Crystal & System & Theory & Remark & Result \\
\hline
reaction Rh(acac)(cod)* → Rh(cod)* + acac* on Rh(100) & acac: acetylacetonate, cod: 1,5-cyclooctadiene & harmonic transition-state theory on rev-vdW-DF2 & this method missed its lab check on barriers & log10 of the forward rate constant in s⁻¹ (200 °C) 7.5; log10 of the forward rate constant in s⁻¹ (300 °C) 8.6; log10 of the forward rate constant in s⁻¹ (400 °C) 9.3; log10 of the backward rate constant in s⁻¹ (300 °C, per site at unit coverages) 5.3; log10 of the reaction probability per collision from the gas (300 °C) 0.0 \\
N2O* → NO* + N* on Ru(0001) with 3.1 Me-amd per nm² & 1.59 nm² cell, Me-amd: N,N'-dimethylacetamidinate & harmonic transition-state theory on optB88-vdW//rev-vdW-DF2 & the same calculation in rev-vdW-DF2 missed its lab check on clean surfaces' barriers & log10 of the forward rate constant in s⁻¹ (200 °C) 11.2; log10 of the forward rate constant in s⁻¹ (300 °C) 11.5; log10 of the forward rate constant in s⁻¹ (400 °C) 11.8; log10 of the reaction probability per collision from the gas (300 °C, if the layer doesn't block it) 0.0 \\
the reaction Al(N(CH3)2)(Cp)* → Al(N(CH3)2)* + (Cp)* on Al/Ru-terminated RuAl(110) & - & harmonic transition-state theory on r²SCAN+rVV10//rev-vdW-DF2 & the same calculation in rev-vdW-DF2 missed its lab check on barriers; an adsorbate's ring lies on the surface, and has nearly left its metal; the slab's lower magnetic state isn't used & log10 of the forward rate constant in s⁻¹ (200 °C) 10.5; log10 of the forward rate constant in s⁻¹ (300 °C) 11.3; log10 of the forward rate constant in s⁻¹ (400 °C) 11.9 \\
the reaction CHC(O)CCHO* → CHCC(CH)O* + O* on Ir(100) & - & harmonic transition-state theory on r²SCAN+rVV10//rev-vdW-DF2 & the same calculation in rev-vdW-DF2 missed its lab check on barriers; the barrier may be too low, as DFT didn't follow the whole path & log10 of the forward rate constant in s⁻¹ (200 °C) 1.3; log10 of the forward rate constant in s⁻¹ (300 °C) 3.4; log10 of the forward rate constant in s⁻¹ (400 °C) 4.9; log10 of the backward rate constant in s⁻¹ (300 °C, per site at unit coverages) 4.5 \\
surface reaction cyclo[C(CHCH3)CHCHCHCH](ads) → cyclo[C(CCH3)CHCHCHCH](ads) + H(ads) on CoSi2(110) with mixed Co/Si termination & - & harmonic transition-state theory on optB88-vdW//rev-vdW-DF2 & the same calculation in rev-vdW-DF2 missed its lab check on barriers & log10 of the forward rate constant in s⁻¹ (200 °C) 2.6; log10 of the forward rate constant in s⁻¹ (300 °C) 4.6; log10 of the forward rate constant in s⁻¹ (400 °C) 6.1; log10 of the reaction probability per collision from the gas (300 °C) 0.0 \\
reaction MoCp(CO)2(NO)* → MoCp(CO)(NO)* + CO* on Mo(110) precovered with 9.1 CO per nm² & 1.75 nm² surface supercell & harmonic transition-state theory on r²SCAN+rVV10//rev-vdW-DF2 & the same calculation in rev-vdW-DF2 missed its lab check on clean surfaces' barriers; an adsorbed state may be short-lived; the barrier may be too high, as the path starts above the reactants' lowest state; may be too fast, as any rise to the separated fragments isn't counted & log10 of the forward rate constant in s⁻¹ (200 °C) -1.4; log10 of the forward rate constant in s⁻¹ (300 °C) 1.3; log10 of the forward rate constant in s⁻¹ (400 °C) 3.1 \\
reaction Ta(Cp)* → Ta* + (Cp)* on Si-terminated TaSi2(10-12) precovered with 15.7 Si per nm² & 1.53 nm² surface supercell & harmonic transition-state theory on optB88-vdW//rev-vdW-DF2 & the same calculation in rev-vdW-DF2 missed its lab check on clean surfaces' barriers; the surface itself rearranges; the layer has a lower arrangement that the search missed; the layer is metastable; DFT didn't follow the whole path & log10 of the forward rate constant in s⁻¹ (200 °C) -19.5; log10 of the forward rate constant in s⁻¹ (300 °C) -13.8; log10 of the forward rate constant in s⁻¹ (400 °C) -9.7 \\
reaction Ti(CH3)2Cp2* + H* → Ti(CH3)Cp2* + CH4* on Si/Ti-terminated Ti5Si3(0001) & - & harmonic transition-state theory on rev-vdW-DF2 & this method missed its lab check on barriers; the program warned about an electronic state & log10 of the forward rate constant in s⁻¹ (200 °C, per site at unit coverages) -11.2; log10 of the forward rate constant in s⁻¹ (300 °C, per site at unit coverages) -6.7; log10 of the forward rate constant in s⁻¹ (400 °C, per site at unit coverages) -3.6 \\
IrF6* ⟶ IrF5* + F* on a 7.6 nm⁻² Cl-precovered, Si-terminated IrSi(011) surface (b < a < c) & 1.57 nm² surface supercell & harmonic transition-state theory on optB88-vdW//rev-vdW-DF2 & the same calculation in rev-vdW-DF2 missed its lab check on clean surfaces' barriers; the barrier may be too high, as the path starts above the reactants' lowest state; the layer rearranges into a higher form than its reference, and a lower one may exist; the saddle is mainly another motion than the bond's breaking; may be too fast, as any rise to the separated fragments isn't counted & log10 of the forward rate constant in s⁻¹ (200 °C) 9.5; log10 of the forward rate constant in s⁻¹ (300 °C) 10.0; log10 of the forward rate constant in s⁻¹ (400 °C) 10.4 \\
the reaction HI* → H* + I* on Al/Cu-terminated η2-CuAl(001) (axes b < c < a) & - & harmonic transition-state theory on r²SCAN+rVV10//rev-vdW-DF2 & the same calculation in rev-vdW-DF2 missed its lab check on barriers; the saddle is mainly another motion than the bond's breaking & log10 of the forward rate constant in s⁻¹ (200 °C) 11.9; log10 of the forward rate constant in s⁻¹ (300 °C) 12.0; log10 of the forward rate constant in s⁻¹ (400 °C) 12.1; log10 of the backward rate constant in s⁻¹ (300 °C, per site at unit coverages) -2.8; log10 of the reaction probability per collision from the gas (300 °C) -0.1 \\
reaction MoF5* + Si* → MoF4* + SiF* on Mo/Si-terminated tetragonal MoSi2(110) & - & harmonic transition-state theory on RPBE//rev-vdW-DF2 & a much lower path may exist & log10 of the forward rate constant in s⁻¹ (200 °C, per site at unit coverages) -0.9; log10 of the forward rate constant in s⁻¹ (300 °C, per site at unit coverages) 1.6; log10 of the forward rate constant in s⁻¹ (400 °C, per site at unit coverages) 3.3; log10 of the backward rate constant in s⁻¹ (300 °C, per site at unit coverages) -6.8 \\
Al(C2H5)2(ads) → Al(C2H5)(ads) + C2H5(ads) on NiAl(100) with Al termination & - & harmonic transition-state theory on r²SCAN+rVV10//rev-vdW-DF2 & the same calculation in rev-vdW-DF2 missed its lab check on barriers & log10 of the forward rate constant in s⁻¹ (200 °C) 10.2; log10 of the forward rate constant in s⁻¹ (300 °C) 10.6; log10 of the forward rate constant in s⁻¹ (400 °C) 10.8; log10 of the backward rate constant in s⁻¹ (300 °C, per site at unit coverages) 3.5 \\